First-principles data

According to r²SCAN, post-titanite CaGe2O5 has a one-dimensional root-mean-square displacement of oxygen at 0 K of 5.1 pm, a one-dimensional root-mean-square displacement of oxygen at 300 K of 7.0 pm, a one-dimensional root-mean-square displacement of calcium at 0 K of 4.4 pm, a one-dimensional root-mean-square displacement of calcium at 300 K of 6.9 pm, a one-dimensional root-mean-square displacement of germanium at 0 K of 3.2 pm and a one-dimensional root-mean-square displacement of germanium at 300 K of 5.4 pm.
At the r2SCAN+SOC level, NaCl-type NdN (remark: The undoped crystal's own electrons and holes change the coefficient by 10 μV/K or more up to 10¹⁹ per cm³ at 300 K, up to 10²⁰ at 600 K and up to 10²⁰ at 900 K, and the second set's often at heavier doping and lower temperature too. Those values, of which some even have their sign reversed, hang on the gap, and on giving electrons and holes the same relaxation time. r2SCAN usually makes a gap too narrow. In the DFT code and without spin-orbit coupling, HSE06 gives these bands a gap of 0.58 eV) shows a Seebeck coefficient S of the undoped material at 300 K of -109 uV/K, a Seebeck coefficient S of the undoped material at 600 K of -57 uV/K and a Seebeck coefficient S of the undoped material at 900 K of -34 uV/K.